Within r2SCAN+rVV10, ScInF6 (space group P312, #149) is found to have a hole effective mass in the heaviest direction of 32.5 m0, an energy separation between the highest and second-highest valence bands at the VBM k-point of 0.14 eV, a smallest splitting between the lowest and next conduction bands near the conduction band minimum of 1.34 eV and a smallest separation ΔE_min to the next band for near-edge hole states of 0.01 eV.
Within r²SCAN, UNiC2 (space group P4/nmm) is found to have a maximum atomic magnetic moment μ_max of 1.01 μB, a saturation magnetisation μ_0M_s of 0.47 T and an absolute value of the spin polarization at EF of 38 %.
Within r²SCAN, Pt2ZrSn (space group Fm-3m, #225) is found to have a crystallographic density Dx of 13.63 g/cm3, a cohesive energy of the solid of 5.89 eV atom⁻¹ and a density of states at the Fermi level of 0.481 per eV per atom.
Within r²SCAN, BaBe4Si3 (space group P4/mmm) is found to have a crystallographic density Dx of 3.21 g/cm3, a decomposition energy (negative if stable) of 232 meV per atom, a cohesive energy of the solid of 3.84 eV atom⁻¹ and a density of states at the Fermi level of 0.32 per eV per atom.
Within PBE phonon scattering with HSE06-matched bands in an energy-diffusion equation, doped AlGaAs2 (5e16 cm⁻³, 0.5 µm thick) is found to have a drift velocity of electrons at breakdown of 0.581 10⁷ cm/s.
Within r2SCAN+rVV10, the (310) La4Pb surface (space group I4/m, #87) is found to have a γ_surf of 0.91 J m-2.
L12 Zr3Al was studied in r2SCAN+rVV10, where its heat of formation equals -0.31 eV atom⁻¹.
the (112) Ir2B2O surface (space group I4/mmm, #139) was studied in PBE, where its γ_surf equals 0.97 J m-2.
Cs2Ru3Ir3P5 (space group I-4m2, #119) was studied in r2SCAN+rVV10, where its crystallographic density Dx equals 8.19 g/cm3, its decomposition energy (negative if stable) equals 51 meV per atom, its cohesive energy of the solid equals 5.45 eV atom⁻¹ and its density of states at the Fermi level equals 0.27 per eV per atom.
Y3PbC (space group Pm-3m) was studied in r2SCAN+rVV10, where its magnetic moment equals 0.00 μ_B/atom.
Within r²SCAN, potassium hexahydridoaluminate (space group P21/c, #14) is found to have an atomic volume of 15.2 Å^3/atom.
Al3BC3 (space group P63/mmc, #194) (gap: HSE06, wavelength: 589, thickness: 500) was studied in an independent-particle absorption spectrum (r2SCAN, shifted to HSE06's gap), where its calculated blueshift of the optical absorption onset from the electronic band gap equals 1.30 eV, its n(589 nm) equals 2.53 and its optical birefringence at 589 nm equals 0.569.
MgGa2GeO6 (space group R3, #146) was studied in r2SCAN+rVV10, where its heat of formation equals -2.24 eV atom⁻¹.
InAlS3 (space group Pnnm) was studied in r2SCAN+rVV10, where its decomposition energy (negative if stable) equals 4 meV per atom.
Within r²SCAN, SmY2Pd2 (space group R-3, #148) is found to have an atomic volume of 24.8 Å^3/atom.
Na2PdF4 (space group P21/c, #14) was studied in r2SCAN+rVV10, where its heat of formation equals -2.35 eV atom⁻¹.